Computed values

r2SCAN+rVV10 run on BaSnTe2 (space group P2_1/c, no. 14) finished: rms displacement of Ba along the a axis at 298 K = 0.149 Å, RMS atomic displacement (Ba, b axis, 298 K) = 0.144 Å, rms displacement of Ba along c at 298 K = 0.124 Å, rms displacement of Sn along the a axis at 298 K = 0.149 Å, RMS atomic displacement (Sn, b axis, 298 K) = 0.154 Å, rms displacement of Sn along c at 298 K = 0.169 Å
r2SCAN meta-GGA run on BiGa2RuO8 (space group Cmmm, no. 65) finished: rms displacement of Ru along the a axis at 298 K = 0.054 Å, RMS atomic displacement (Ru, b axis, 298 K) = 0.052 Å, rms displacement of Ru along c at 298 K = 0.045 Å, rms displacement of O along the a axis at 298 K = 0.078 Å, RMS atomic displacement (O, b axis, 298 K) = 0.080 Å, rms displacement of O along c at 298 K = 0.066 Å